formula & system & theory & remark & TS energy shift, covered minus clean surface, gas-referenced [eV] \\
\hline
dissociation of adsorbed SiH(CH3)3 into adsorbed Si(CH3)3 and H on F-precovered Ru(0001) (11.8 F atoms per nm²) & simulation cell of 1.02 nm² in the surface plane & optB88-vdW//rev-vdW-DF2 & the same calculation in rev-vdW-DF2 missed its lab check on clean surfaces' barriers; the barrier may be too high, as the path starts above the reactants' lowest state; the clean surface's value is doubtful & 0.51 \\